Calculated properties

compound  space group  system  functional  result
LiCr3O8  C2/m  -  r2SCAN meta-GGA  density 3.45 g/cm³; energy above competing phases -23 meV/atom; cohesive energy 4.92 eV/atom
FeI3  P63/mcm  -  r2SCAN+rVV10  volume 34.7 Å³/atom
Na2CeHgO4  P2/c  spin polarization neglected  r2SCAN meta-GGA  volume 14.7 Å³/atom
CuVO2  C2/m  -  r2SCAN meta-GGA  largest atomic moment 1.48 μB; magnetisation 0.00 T; lead of parallel spins over the best other order -2 meV per magnetic atom